Calculated properties

Pd3SrH2 [R-3m] was studied in r²SCAN, where its density equals 7.98 g/cm³ and its energy above competing phases equals 30 meV/atom.